Calculated properties

| Crystal | Symmetry | Case | Theory | Remark | Result |
|---|---|---|---|---|---|
| zirconium boride | P6/mmm, No. 191 | vacancy-mediated Mg diffusion, replacing zirconium, with a zirconium-site vacancy as its partner | optB86b-vdW on r2SCAN geometries | not checked against measurements; activation energies built on it missed their lab check | migration barrier within the (001) plane 5.22 eV; upper limit on the migration energy for diffusion in all three dimensions 8.29 eV; energy of the highest solute–vacancy exchange transition state above the lowest-energy solute–vacancy pair 2.18 eV |
| 4H-carborundum | - | defect pair of a Mg dopant on a Si site and an interstitial F atom, 4H polytype, charge +1, spin 1, on the quasi-cubic site of Si, about Cs symmetry, nucleus: Mg with 1 F at 1.78 Å, 4 C at 2.03 to 2.23 Å and 3 Si at 2.55 to 2.58 Å, part of the defect, 2.12 Å from the atom with the most spin | r2SCAN on HSE06 geometries | - | magnesium-25 quadrupole coupling constant eQV_zz/h 5.43 MHz; N↑ − N↓ in the atom's Voronoi cell 0.086 electrons |
| Ge4Se3S | P-1, No. 2 | interstitial Cu atom, ordered compound, μi set to the pure elements | DFT-HSE06 | a lower state may be missing; not checked against measurements | defect formation energy at the valence band maximum (q = +1) -0.14 eV |
| platinum dialuminide | Fm-3m, No. 225 | cubic fluorite, shear plane (001), shear direction [110], all other σij = 0 | DFT-r2SCAN | - | ΔV/V0 at shear strain γ = 1.4% 0.0 %; ΔV/V0 at shear strain γ = 3.5% 0.0 %; ΔV/V0 at shear strain γ = 7% -0.1 % |